Task: estimate the TM result for Cd incorporated on the In sublattice in In2Pd9La in P4/mmm (1 out of 4).
Answer: N(E) within ~0.4 eV of EF 0.721 states/eV per atom